AlN3Y2 (Immm, #71), +2.4% biaxial strain parallel to (010), zero out-of-plane strain; DFT-HSE06; calculated bandgap energy: 1.65 eV
BaCdGaPd (R3m, #160), under uniaxial strain of -1% in the [0001] direction; DFT-r2SCAN; a: 4.564 angstrom; cell length c: 17.55 angstrom; theoretical density: 6.700 g/cm^3; mean nearest-neighbor separation: 2.873 angstrom; shortest Cd nearest-neighbour distance: 2.816 angstrom; first-shell Cd bond distance (max.): 2.832 angstrom
V5Al (Cmmm); DFT-HSE06; Debye characteristic temperature from elastic data: 494.1 K
TiPdCuIn (F-43m); DFT-HSE06; atomic volume: 15.7 Å3/atom
NbSnS2Se2 (P-6m2); BEEF-vdW; atomic volume: 23.5 Å3/atom
rock-salt InP; HSE12s; density of states N(E) averaged over approximately EF ± 0.2 eV: 0.426 states/eV per atom; ⟨vF⟩: 7.976 10⁵ m/s
InVO4 (I41/amd); r2SCAN+rVV10; enthalpy of formation: -2.27 eV/atom
Al2Pt2TaV (P-4m2, #115); DFT-r2SCAN; atomic volume: 17.6 Å3/atom
WAg2Cu (P4/mmm); SG4; lowest zone-center optical phonon frequency (negative if imaginary): 94.34 cm^-1
B3N2P (Imm2), -1% biaxial strain in the (100) plane; DFT-PBEsol; lowest zone-center optical phonon frequency (negative if imaginary): 355.2 cm^-1; κl,avg (300 K): 212.3 W m⁻¹ K⁻¹; lattice thermal conductivity (κxx + κyy + κzz)/3 at room temperature with one isotope per element: 237.7 W m⁻¹ K⁻¹
P2Pd2Zr (P-3m1, #164); PET-OMat-S (machine-learned potential) (remark: without LO-TO splitting); highest Γ-point phonon frequency: 322 cm^-1
Ga3AlP3Sb (Amm2); MACE-MPA-0 (machine-learned potential); atomic volume: 22.9 Å3/atom